{"compound": "vacant O site near the boundary between non-crystalline HfO2 and non-crystalline InGaZn4O7", "system": "0.2 Å into the amorphous HfO2 from interface 1, total charge 0, reaction: the O vacancy + H2 → 2 H on its cations", "method": "HISS", "remark": "one path at one site in one model; not checked against measurements", "E_IS relative to neutral site + H2(g) [eV]": 0.52, "FS energy referenced to the separated reactants, neutral site and gas-phase H2 [eV]": -1.23}
{"compound": "oxygen vacancy (V_O) close to the interface between amorphous SiO2 and amorphous InGaZnO4 (model 2)", "system": "0.5 Å into the amorphous InGaZnO4 from interface 2, total charge 0, reaction: among the atoms of the O vacancy + H2, a step that breaks In-Si, Zn-O and H-H and forms In-O, In-O, In-O, In-H, Zn-O, Zn-O and Si-H", "method": "HSE06 hybrid DFT", "remark": "one path at one site in one model; not checked against measurements", "E_IS relative to neutral site + H2(g) [eV]": 0.44, "FS energy referenced to the separated reactants, neutral site and gas-phase H2 [eV]": -0.49}
{"compound": "intact Zn–O bond near the amorphous Al2O3/amorphous InGaZn4O7 interface", "system": "0.2 Å into the amorphous Al2O3 from interface 1, total charge 0, reaction: Zn-O + H2 → Zn-H + H-O", "method": "HISS", "remark": "one path at one site in one model; not checked against measurements", "E_IS relative to neutral site + H2(g) [eV]": 0.67, "relative energy of the transition state (zero: separated neutral site and H2 gas molecule) [eV]": 2.43, "FS energy referenced to the separated reactants, neutral site and gas-phase H2 [eV]": 2.01}
{"compound": "vacant O site near the boundary between non-crystalline HfO2 and non-crystalline InGa3Zn2O8", "system": "0.7 Å into the amorphous InGa3Zn2O8 from interface 1, total charge 0, reaction: the O vacancy + H2 → 2 H on its cations", "method": "RPBE", "remark": "one path at one site in one model; an end point may not be fully relaxed; not checked against measurements", "E_IS relative to neutral site + H2(g) [eV]": 0.75}
{"compound": "a regular Zn-O bond near the interface of amorphous Al2O3 on amorphous InGa3Zn2O8", "system": "0.5 Å into the amorphous InGa3Zn2O8 from interface 2, total charge 0, reaction: Zn-O + H2 → Zn-H + H-O", "method": "r2SCAN+rVV10", "remark": "one path at one site in one model; the H2 is bound to the site; the start is hardly a minimum; not checked against measurements", "E_IS relative to neutral site + H2(g) [eV]": 1.04}
{"compound": "ordinary Ge–Ge bond in the vicinity of the Ge(001)/GeO2 interface", "system": "1.1 Å into the Ge from interface 1, total charge 0, reaction: Ge-Ge + H2 → Ge-H + H-Ge", "method": "r2SCAN meta-GGA", "remark": "one path at one site in one model; the reactants have a lower arrangement; not checked against measurements", "E_IS relative to neutral site + H2(g) [eV]": 0.72}
{"compound": "regular Al–O bond near the a-Al2O3/bixbyite In2O3(001) interface", "system": "2.8 Å into the amorphous Al2O3 from interface 1, total charge 0, reaction: Al-O + H2 → Al-H + H-O", "method": "r2SCAN meta-GGA", "remark": "one path at one site in one model; the bonds that change differ from those named; not checked against measurements", "E_IS relative to neutral site + H2(g) [eV]": 1.04, "relative energy of the transition state (zero: separated neutral site and H2 gas molecule) [eV]": 1.88, "FS energy referenced to the separated reactants, neutral site and gas-phase H2 [eV]": 1.26}
{"compound": "an O vacancy near the interface of amorphous HfO2 on amorphous SiO2", "system": "1.5 Å into the amorphous SiO2 from interface 1, total charge 0, reaction: the O vacancy + H2 → 2 H on its cations", "method": "RPBE", "remark": "one path at one site in one model; the H2 is bound to the site; not checked against measurements", "E_IS relative to neutral site + H2(g) [eV]": 0.52, "relative energy of the transition state (zero: separated neutral site and H2 gas molecule) [eV]": 0.72, "FS energy referenced to the separated reactants, neutral site and gas-phase H2 [eV]": -0.06}
{"compound": "an O vacancy near the interface of orthorhombic Hf0.5Zr0.5O2(100) on amorphous SiO2", "system": "0.3 Å into the orthorhombic Hf0.5Zr0.5O2 from interface 1, total charge 0, reaction: the O vacancy + H2 → 2 H on its cations", "method": "r2SCAN+rVV10", "remark": "one path at one site in one model; the bonds that change differ from those named; the reactants have a lower arrangement; not checked against measurements", "E_IS relative to neutral site + H2(g) [eV]": 0.37}
{"compound": "a regular Si-O bond near the interface of SiO2 on Si0.75Ge0.25(001) strained to Si", "system": "0.6 Å into the Si0.75Ge0.25 from interface 1, total charge 0, reaction: Si-O + H2 → Si-H + H-O", "method": "r2SCAN meta-GGA", "remark": "one path at one site in one model; the reactants have a lower arrangement; not checked against measurements", "E_IS relative to neutral site + H2(g) [eV]": 0.23}
{"compound": "intact Si–O bond near the amorphous ZrO2/amorphous SiO2 interface", "system": "1.4 Å into the amorphous SiO2 from interface 1, total charge 0, reaction: Si-O + H2 → Si-H + H-O", "method": "HSE06 hybrid DFT", "remark": "one path at one site in one model; not checked against measurements", "E_IS relative to neutral site + H2(g) [eV]": 0.08, "relative energy of the transition state (zero: separated neutral site and H2 gas molecule) [eV]": 4.08}
{"compound": "O vacancy near the interface of nitrided SiO2 on Si(001)", "system": "1.2 Å into the amorphous SiO2 from interface 1, total charge 0, reaction: Si-Si + H2 → Si-H + H-Si", "method": "r2SCAN meta-GGA", "remark": "one path at one site in one model; not checked against measurements", "E_IS relative to neutral site + H2(g) [eV]": 0.02, "relative energy of the transition state (zero: separated neutral site and H2 gas molecule) [eV]": 2.35, "FS energy referenced to the separated reactants, neutral site and gas-phase H2 [eV]": 0.21}